Computed values

Calculations on near-interfacial V_O in an amorphous Al2O3/InGaZnO4 bilayer, both layers amorphous (within a-Al2O3, 3.2 Å beyond interface 1, first shell of 4 Al) with HISS (remark: one site in one model; one charge is only metastable; the defect moves or rebonds away from this site; a lower structure may be missing; the same calculation in HSE06 missed its lab check) yield a transition level above valence band of amorphous InGaZnO4 (+2/+1) of 4.99 eV and a transition level above valence band of amorphous InGaZnO4 (+2/0) of 4.55 eV.
With r2SCAN meta-GGA, we obtain for a Ga vacancy near the interface of amorphous SiO2 on amorphous InGaZnO4 (model 2) (within non-crystalline InGaZnO4, 2.4 Å from interface no. 1) (remark: one site in one model; a metastable level in HSE06; the glass itself may hold the carrier; the defect moves or rebonds away from this site; includes a wider rearrangement of the stack; the same calculation in HSE06 missed its lab check) a transition level above valence band of amorphous InGaZnO4 (+1/0) of 1.00 eV, a transition level above valence band of amorphous InGaZnO4 (0/-1) of 0.87 eV, a transition level above valence band of amorphous InGaZnO4 (-1/-2) of 1.09 eV and a transition level above valence band of amorphous InGaZnO4 (-2/-3) of 0.86 eV.
With HISS, we obtain for O vacancy with added S near the amorphous HfO2/amorphous InGaZnO4 interface (within non-crystalline InGaZnO4, 0.8 Å from interface no. 1) (remark: one site in one model; the glass itself may hold the carrier; the passivant doesn't stay bonded at the defect; includes a wider rearrangement of the stack; the same calculation in HSE06 missed its lab check) a transition level above valence band of amorphous InGaZnO4 (+4/+2) of 2.75 eV.